gaseous TeH(iPr)⁻, doublet, in loosely held pieces, anion of: hydrido(isopropyl)tellurium
functional: ωB97X-D3(BJ)
minimum interatomic separation between Te and H: 1.661 Å